r2SCAN+U shifted to the HSE06 gap gives RuFeSr4O8 [Cmmm, no. 65] a refractive index na at 589 nm of 2.58, a refractive index along the b axis at 589 nm of 2.41 and a n (E ∥ c, λ = 589 nm) of 2.48.
DFT-r2SCAN gives NbTaLaGe2 [I-4m2, no. 119] a reflectivity for light of wavelength 450 nm of 47 %, a reflectivity for light of wavelength 550 nm of 51 %, a reflectivity for light of wavelength 633 nm of 53 % and a reflectivity for light of wavelength 650 nm of 54 %.
r2SCAN+rVV10 gives InCu2Te3 [Imm2, no. 44] an ε″ (interband, 0.5 eV) of 13, an ε″ (interband, 0.75 eV) of 16, an ε″ (interband, 1 eV) of 5.5, an ε″ (interband, 1.25 eV) of 2.5, an ε″ (interband, 1.5 eV) of 1.4 and an ε″ (interband, 2 eV) of 3.5.
DFT-r2SCAN predicts that Al2Zr3Sc [Pnma, no. 62] has an ε′(633 nm) of -1.7 and an ε″(633 nm) of 23.
DFT-HSE06 gives Mn3Br7Cl [P3m1, no. 156] a computed spin-resolved band gap (one channel) of 4.21 eV.
DFT-r2SCAN predicts that NbB3 [C2/c, no. 15] has an ε′(633 nm) of -3.4 and an ε″(633 nm) of 20.
DFT-r2SCAN predicts that Al4Cu3Ru [P4/mmm, no. 123] has a Cu–Al nearest-neighbor distance of 2.56 Å and a Ru–Al nearest-neighbor distance of 2.56 Å.
DFT-r2SCAN predicts that BiPd9Mn2 [P4/mmm, no. 123] has a bulk modulus K of 155 GPa.